Calculated properties

DFT (r2SCAN) run on melilite-type Ba₂MgGe₂O₇ finished: thermal expansion coefficient along the a axis at 300 K = 7.0 ×10⁻⁶ K⁻¹, α_b (300 K) = 7.0 ×10⁻⁶ K⁻¹, α_c(300 K) = 11.4 ×10⁻⁶ K⁻¹